- pristine (110) face of NiAl, ordered monolayer of the phosphonic acid C12H27O3P (R-PO(OH)2 → RPO3H* + ½ H2, R = dodecyl): optB88-vdW on rev-vdW-DF2 geometries (remark: not checked against measurements; a small difference, which magnifies errors) reaction energy per added molecule (on going from 3.46 to 4.33 per nm², negative if favourable) -4.4 eV